DFT results

compound	case	method	remark	electric quadrupole coupling constant C_Q of the O-17 nucleus [MHz]
amorphous phase of In-Ga-Zn-O with 1:1:2 cation stoichiometry	O atom (bonded to 2 Ga and 1 Zn at 1.84 to 1.95 Å), no defects, quench #5	LAK on r2SCAN geometries	such values missed their lab check; a learned potential made the glass	4.72
amorphous InGaZnO4	O atom (bonded to 1 In and 2 Zn; 2.33 Å from the defect) at an O vacancy holding one H (charge -1; as H on metal; the missing O was bonded to 1 In, 1 Ga and 1 Zn; nearest metals Ga at 1.8 Å, Zn at 2.1 Å, In at 2.6 Å, Zn at 2.7 Å and Zn at 3.3 Å)	HSE06 on r2SCAN geometries	such values missed their lab check; a learned potential made the glass; it may ionize in a larger cell; metals trap two of the electrons, and in HSE06 such forms are almost never as stable as charge +1; includes a lasting rearrangement of the glass	1.97
amorphous Ga-Zn-O with Ga:Zn = 1:5	O atom (bonded to 1 Ga and 3 Zn; 2.82 Å from the defect) at an O vacancy (charge 0; the missing O was bonded to 4 Zn; nearest metals Zn at 1.5 Å, Zn at 1.6 Å, Zn at 2.3 Å, Zn at 2.4 Å and Zn at 3.6 Å)	LAK on r2SCAN geometries	such values missed their lab check; a learned potential made the glass	-3.04
amorphous phase of In-Ga-Zn-O with 2:1:1 cation stoichiometry	O atom (bonded to 2 In, 1 Ga and 1 Zn; to 1 In, 1 Ga and 1 Zn without the defect; 2.95 Å from the defect) at an O vacancy holding one H (charge -1; as H on metal; the missing O was bonded to 1 In, 1 Ga and 2 Zn; nearest metals In at 1.8 Å, Zn at 2.0 Å, Zn at 2.3 Å, Ga at 2.7 Å and Ga at 3.5 Å)	HSE06 on r2SCAN geometries	such values missed their lab check; a learned potential made the glass; it may ionize in a larger cell; metals trap two of the electrons, and in HSE06 such forms are almost never as stable as charge +1	3.05